Computed values

[LAK on r2SCAN geometries] amorphous InGaZnO4 of low density (5.24 g/cm³), In atom (bonded to 5 O at 2.04 to 2.31 Å), defect-free, quenched sample 4 (remark: such values missed their lab check, which had only other elements; a learned potential made the glass): ¹¹⁵In nuclear quadrupole coupling constant (C_Q) = -368 MHz
[r2SCAN+rVV10] single W adatom on one layer of pseudomorphic Re on Ru(0001) (remark: the added element's arrangement is assumed): nearest Re neighbor distance at the minimum-energy binding site = 2.43 Å, height h at the preferred adsorption site, above the top atom of the clean surface = 1.87 Å, atoms-in-molecules (AIM) charge at the lowest-energy site = 0.25 e, abs(μ_spin) on the adatom (Hirshfeld, lowest site) = 0.00 Bohr magnetons, energy of the hcp hollow relative to the fcc hollow = -0.455 eV
[PBE0-D3(BJ)//ωB97X-D3(BJ)] gas-phase dissociative ionization e⁻ + SiMe(OH)3 → Si(OH)3⁺ + CH3 + 2 e⁻ (remark: not checked against measurements): thermodynamic threshold (T = 0 K) = 10.80 eV
[r2SCAN+rVV10] HfO2:(Gd,Nb) in the polar Pca2₁ phase, on 6.25% and 6.25% of cation sites respectively, zero pressure, one Hf28Gd2Nb2O64 SQS: average Born effective charge of Gd = 4.05 e, average Born effective charge of Hf = 5.23 e, average Born effective charge of Nb = 6.17 e, average Born effective charge of O = -2.61 e
[r2SCAN] CoSi (P213), C migration by the interstitial mechanism, at the highest saddle for diffusion in three dimensions, C next to 2 Co and 2 Si (remark: rough, from a coarse k-mesh): trace of the relaxation volume tensor = 11.2 Å^3
[r2SCAN-D4//ωB97X-D3(BJ)] gaseous TaCl3⁻, quartet, anion of: tantalum trichloride (remark: a ground state's spin is unsure): E_el(doublet) − E_el(quartet) = 0.22 eV
[ωB97X-D3(BJ)] gaseous Ru(CO)3(PMe3), name: tricarbonyl(trimethylphosphine)ruthenium: min. Ru-C distance (centre to ligand) = 1.887 Å, longest Ru(center)–C(ligand) distance = 1.924 Å, ruthenium–phosphorus distance = 2.334 Å, smallest C–Ru–C valence angle = 93 degrees, largest C–Ru–C bond angle = 133 degrees, smallest ∠(C–Ru–P) = 88 degrees
[RPBE//rev-vdW-DF2] Mo(C2H5)F2* dissociation to Mo(C2H5)F* + F* at the (110) surface of molybdenum (remark: the saddle has no imaginary mode on a rigid slab): forward barrier E_a,fwd, referenced to the adsorbed reactant = 0.53 eV
[harmonic transition-state theory on r2SCAN+rVV10//rev-vdW-DF2] carbon-depositing step CNH* → NH* + C* on silicon-terminated NiSi2(111) (remark: the same calculation in rev-vdW-DF2 missed its lab check on barriers; the surface itself rearranges; a lower minimum than the products' lies just after the saddle): log10 of the backward rate constant in site⁻¹ s⁻¹ at 300 °C and unit coverages = 8.0
[HSE06-D3(BJ)//r2SCAN+rVV10] adsorbate-free Si(001)-(2×1) strained biaxially by −1.5% in the surface plane, reaction Te (adatom) + Si (top layer) → Te (top layer) + Si (adatom) (incorporation of an adatom), periodic surface cell, 2.29 nm² (remark: not checked against measurements): incorporation energy ΔE (exothermic negative) = 0.30 eV
[binary-encounter-Bethe (BEB) theory on Hartree-Fock orbitals with an ωB97M-V threshold] gaseous Mo(NtBu)(NH2)2, name: diamido(tert-butylimido)molybdenum (remark: not checked against measurements; Hartree-Fock's electronic state may differ from DFT's; a ground state's spin is unsure): Maxwellian electron-impact ionization rate coefficient at T_e = 2 eV = 1.7e-15 m³/s, Maxwellian electron-impact ionization rate coefficient at T_e = 3 eV = 8.2e-15 m³/s, Maxwellian electron-impact ionization rate coefficient at T_e = 5 eV = 3.9e-14 m³/s, Maxwellian electron-impact ionization rate coefficient at T_e = 10 eV = 1.7e-13 m³/s
[PBEsol on HSE06 geometries] 4H-silicon carbide, complex formed by a silicon-site vacancy and a fluorine atom occupying a carbon lattice site, 4H polytype, charge +2, spin 3/2, on the hexagonal site of Si and the quasi-cubic site of C, about Cs symmetry, nucleus: Si with 4 C at 1.84 to 1.89 Å, 1.84 Å from the atom with the most spin, mean of 4 alike (remark: a state with opposed spins is lower; not HSE06's ground state; the isotropic part lacks core polarization): ²⁹Si Fermi contact term = 8.34 MHz, ²⁹Si dipolar hyperfine coupling T (A∥ = a_iso + 2T) = 0.13 MHz